DFT results

With r2SCAN meta-GGA, we obtain for tetragonal ZrNbVMn in P4/mmm (superlattice with a 1 + 1 repeat) a crystallographic density D_x of 7.484 g cm⁻³, a mean nearest-neighbor separation of 2.654 Å, a cell parameter a of 4.240 Å, a unit cell dimension c of 7.157 Å, an average nearest-neighbor distance around Nb (CN = 13) of 2.865 Å and an average nearest-neighbor distance around V (CN = 13) of 2.853 Å.

Calculations on monoclinic MoPt2Pd2 in C2/m with r2SCAN meta-GGA yield a crystallographic density D_x of 15.44 g cm⁻³, a mean nearest-neighbor separation of 2.722 Å, a cell parameter a of 8.757 Å, a cell length b of 3.886 Å, a unit cell dimension c of 6.181 Å and an angle β between the conventional lattice vectors a and c of 134.4 °.

With r2SCAN meta-GGA, we obtain for tetragonal Ca2MoSeO8 in I-4 (superlattice with a 1 + 1 repeat) a crystallographic density D_x of 4.162 g cm⁻³, a mean nearest-neighbor separation of 1.836 Å, a cell parameter a of 5.157 Å, a unit cell dimension c of 11.49 Å, an average nearest-neighbor distance around Mo (CN = 4) of 1.779 Å and an average nearest-neighbor distance around Se (CN = 4) of 1.660 Å.

Calculations on MoWCr4 in F-43m (1 + 1 superlattice) with r2SCAN meta-GGA yield a crystallographic density D_x of 10.51 g cm⁻³, a mean nearest-neighbor separation of 2.524 Å, a cell parameter a of 6.756 Å, an average nearest-neighbor distance around W (CN = 16) of 2.832 Å and an average nearest-neighbor distance around Mo (CN = 16) of 2.832 Å.